compound; symmetry; system; theory; remark; result
anatase TiO2; I41/amd; N-N pair (N_O–N_O), charge +1, spin 1/2, about Cs symmetry, nucleus: Ti with 4 O at 1.88 to 1.93 Å and 2 N at 1.93 to 2.09 Å, 2.09 Å from the atom with the most spin; HSE06; "not checked against measurements; this charge is never the stable one"; "e²qQ/h of ⁴⁷Ti 37.9 MHz; EFG asymmetry parameter η 0.82"
tetragonal SrTiO3; -; Ni at the Ti position, charge -1, spin 1/2, about C1 symmetry, nucleus: Ti with 6 O at 1.89 to 2.04 Å, 3.89 Å from the atom with the most spin; DD-PBE0 on HSE06 geometries; "not checked against measurements; some of the distortion may be the host's own; the sign means little, as η is near 1"; e²qQ/h of ⁴⁷Ti 4.62 MHz
zinc-blende GaP; -; Ti at the Ga position, charge 0, spin 1/2, about D2 symmetry, nucleus: Ti with 4 P at 2.42 to 2.43 Å, part of the defect and with the most spin; PBEsol on HSE06 geometries; "not checked against measurements; another electronic state than HSE06's"; e²qQ/h of ⁴⁷Ti -10.8 MHz
4H-SiC; -; Ti-Be pair (Ti_Si–Be_Si), 4H polytype, charge -1, spin 1/2, on the hexagonal site of Si and the quasi-cubic site of Si, about C1 symmetry, nucleus: Ti with 4 C at 1.95 to 2.06 Å, part of the defect, 4.42 Å from the atom with the most spin; r²SCAN on HSE06 geometries; not checked against measurements; e²qQ/h of ⁴⁷Ti 22.0 MHz
HfO2; Pca21; Ti-Si pair (Ti_Hf–Si_Hf), charge -3, spin 3/2, about C1 symmetry, nucleus: Ti with 7 O at 2.19 to 2.40 Å, part of the defect and with the most spin; HSE06; "not checked against measurements; a state with opposed spins is lower; the ground state is unsure; the electron may be partly the host's own"; "e²qQ/h of ⁴⁷Ti -25.0 MHz; EFG asymmetry parameter η 0.50"